Calculated properties

According to r2SCAN+rVV10, benzoic acid adsorbed on bare TiN(100) slab (1.16 nm² cell) has a shortest distance from the molecule's O to the surface's Ti of 2.11 Å, an elongation of the molecule's most stretched O-C bond on adsorption of 5 % and a net Bader charge of the adsorbed molecule of -0.74 e.
According to r2SCAN+rVV10, Mo(CO)6 adsorbed on amorphous TiO2 film surface with an areal OH density of 4.1/nm² (1.46 nm² cell) (remark: one patch of a glass that a learned potential made) has a shortest distance from the molecule's O to the surface's Ti of 3.14 Å and a net Bader charge of the adsorbed molecule of -0.02 e.